1. Ru$_{3}$PtNi$_{3}$Ge$_{4}$ [P3m1], ε$_{biax}$ = -1.5% in the (0001) plane: MACE-MPA-0 (machine-learned potential) volume 14.1 Å³ per atom